Computed values

[r2SCAN] monoclinic HfO2 (P21/c), N on O's site next to N on O's site, on the O site with 3 Hf neighbours at a mean 2.08 Å and the O site with 3 Hf neighbours at a mean 2.08 Å, net spin 1 μB at charge +3 and 2 μB at charge +2, in a metastable form at charge +3 (remark: it has rearranged away from the named sites; the spin is unsure; this method missed its lab check): triple donor level (3+/2+) above E_v = 1.18 eV, triple donor level (3+/2+) below E_c = 3.41 eV
[HISS] zinc-blende ZnTe, tellurium vacancy, N↑ − N↓ equivalent to 1 μB at q = +1 and 0 μB at q = 0 (remark: one charge is never the lowest (negative U); this method missed its lab check): donor level (+/0) above E_v = 0.86 eV, donor level (+/0) below E_c = 1.77 eV
[DD-r2SCAN] cubic MgO (No. 225), rhenium replacing magnesium, N↑ − N↓ equivalent to 3 μB at q = +2 and 2 μB at q = +1: double donor level (2+/+) above E_v = 4.72 eV, double donor level (2+/+) below E_c = 3.90 eV
[DD-r2SCAN] anatase TiO₂ (No. 141), bismuth replacing titanium, N↑ − N↓ equivalent to 1 μB at q = 0 and 0 μB at q = -1 (remark: one charge is never the lowest (negative U)): acceptor level (0/-) above E_v = 2.53 eV, acceptor level (0/-) below E_c = 1.44 eV
[G0W0@r2SCAN + r2SCAN relaxation energies] tetragonal ordered In₀.₅Al₀.₅P (No. 115), platinum replacing aluminum (remark: spin-orbit coupling matters here, and is left out; less sure for a partly filled d or f shell; a doubtful quasiparticle; not converged with the cell's size; not checked against measurements): acceptor level (0/-) above E_v = 1.08 eV
[dielectric-dependent range-separated hybrid r2SCAN] P on W's site in free-standing monolayer 2H-WS2 (remark: such values missed their lab check): donor level (+/0) above E_v = 0.53 eV, donor level (+/0) below E_c = 2.39 eV, defect level ε(+1/0) with respect to the vacuum level = -5.90 eV, acceptor level (0/-) above E_v = 1.51 eV, acceptor level (0/-) below E_c = 1.41 eV, defect level ε(0/-1) with respect to the vacuum level = -4.92 eV
[HISS] HfZrO4 (Pc), Rh on Hf's site, net spin 2 μB at charge +1 and 1 μB at charge 0 (remark: this method missed its lab check): donor level (+/0) above E_v = 1.33 eV, donor level (+/0) below E_c = 5.17 eV
[HSE06] monoclinic ZrO2 (P21/c), C on O's site next to Ge on Zr's site, in its lowest form at each charge (remark: its two charges lie on unlike sites or axes; not checked against measurements): transition level (2+/2-) above E_v = 3.34 eV, ∂(ε(+2/-2) − E_VBM)/∂P = -1 meV/GPa, d[E_C − ε(+2/-2)]/dP = -2 meV/GPa
[DD-r2SCAN] wurtzite GaN (No. 186), defect pair of germanium replacing gallium and the nitrogen vacancy, N↑ − N↓ equivalent to 1 μB at q = +1 and 0 μB at q = 0: donor level (+/0) above E_v = 2.77 eV, donor level (+/0) below E_c = 0.92 eV
[HSE06] alpha-Al2O3 (R-3c), C on Al's site next to Ge on Al's site, in its lowest form at each charge (remark: not checked against measurements): double donor level (2+/+) above E_v = 4.40 eV, ∂(ε(+2/+1) − E_VBM)/∂P = -18 meV/GPa, d[E_C − ε(+2/+1)]/dP = 70 meV/GPa
[HSE06] MgZnSe2 (P-4m2), As on Se's site, an ordered alloy (remark: the host's gap may be too narrow; not checked against measurements): donor level (+/0) above E_v = 0.45 eV, donor level (+/0) below E_c = 2.49 eV, acceptor level (0/-) above E_v = 1.22 eV, acceptor level (0/-) below E_c = 1.72 eV
[DD-r2SCAN] β-Si₃N₄ (No. 176), defect pair of carbon replacing nitrogen and the nitrogen vacancy, N sites with 3 Si ligands, mean bond length 1.73 Å, and 3 Si ligands, mean bond length 1.74 Å, net spin moment 0 μB when the charge is 0 and 1 μB when it is -1: acceptor level (0/-) above E_v = 4.06 eV, acceptor level (0/-) below E_c = 2.89 eV
[PBEsol on r2SCAN geometries] an extra Mo atom in amorphous Y2O3, mean over cells' lowest sites (remark: not checked against measurements; a learned potential made the glass; an electronic state is unsure): triple donor level (3+/2+) above E_v = 2.33 eV
[DD-r2SCAN] zinc-blende SiC, magnesium replacing silicon, N↑ − N↓ equivalent to 2 μB at q = 0 and 1 μB at q = -1: acceptor level (0/-) above E_v = 0.96 eV, acceptor level (0/-) below E_c = 1.65 eV
[r2SCAN with HSE06 band edges] InAl3P4 (P-43m), Sb on Al's site, an ordered alloy (remark: a charge may not be stable; the host's gap may be too narrow): acceptor level (0/-) above E_v = 2.37 eV, acceptor level (0/-) below E_c = 0.04 eV
[HSE06] zinc-blende ZnSe, lead replacing zinc (remark: spin-orbit coupling matters here, and is left out; the host's gap may be too narrow): double donor level (2+/+) above E_v = 0.47 eV, double donor level (2+/+) below E_c = 1.95 eV, donor level (+/0) above E_v = 0.98 eV, donor level (+/0) below E_c = 1.44 eV
[rev-vdW-DF2] Nb on Mo's site beside Cl on S's site in free-standing monolayer 2H-MoS2 (remark: such values missed their lab check): acceptor level (0/-) above E_v = 2.02 eV, acceptor level (0/-) below E_c = -0.29 eV, defect level ε(0/-1) with respect to the vacuum level = -4.14 eV
[HISS] wurtzite BeO (No. 186), boron replacing beryllium, net spin moment: 0 μB for charge -3, 1 μB for charge -4, metastable defect configuration for charge -4 (remark: the same atoms are lower as another defect; an unsure charge correction; this method missed its lab check): transition level (3-/4-) above E_v = 9.97 eV, transition level (3-/4-) below E_c = 0.87 eV
[r2SCAN+rVV10 on r2SCAN geometries] extra Ir atom in organosilicate glass (SiCOH) with CH₂ as a quarter of its bridges, averaged over the lowest-energy site in each cell (remark: not checked against measurements; the glass is a bond-switching model; an electronic state is unsure; inside a band): triple donor level (3+/2+) above E_v = -0.96 eV, double donor level (2+/+) above E_v = -0.79 eV
[DD-r2SCAN] diamond cubic Si (Fd-3m), Sb on Si's site next to Te on Si's site, net spin 0 μB at charge +1 and 1 μB at charge 0 (remark: it has rearranged away from the named sites; depends on the cell's size): donor level (+/0) above E_v = 1.00 eV, donor level (+/0) below E_c = 0.15 eV
[HSE06] monoclinic Al₇BN₈ (No. 8), silicon at an interstitial site, ordered phase of the alloy (remark: a lower state may be missing; a charge may not be stable; the host's gap may be too narrow; not converged with the cell's size; this method missed its lab check): donor level (+/0) above E_v = 3.61 eV, donor level (+/0) below E_c = 1.44 eV, acceptor level (0/-) above E_v = 3.70 eV, acceptor level (0/-) below E_c = 1.35 eV
[r2SCAN+rVV10 with HSE06 band edges] 1T-HfS₂, lead replacing hafnium (remark: spin-orbit coupling matters here, and is left out; a charge may not be stable): double acceptor level (-/2-) above E_v = 0.91 eV, double acceptor level (-/2-) below E_c = 0.94 eV
[DD-RSH-CAM + a hydrogenic model with r2SCAN's band mass] cubic ordered ZnSe₀.₂₅S₀.₇₅ (No. 215), lithium at an interstitial site, ordered phase of the alloy (remark: a lower state may be missing; this method missed its lab check): donor level (+/0) above E_v = 3.67 eV, donor level (+/0) below E_c = 0.03 eV
[HSE06] argutite (GeO₂), germanium vacancy, N↑ − N↓ equivalent to 2 μB at q = -2 and 1 μB at q = -3: triple acceptor level (2-/3-) above E_v = 1.80 eV, triple acceptor level (2-/3-) below E_c = 1.97 eV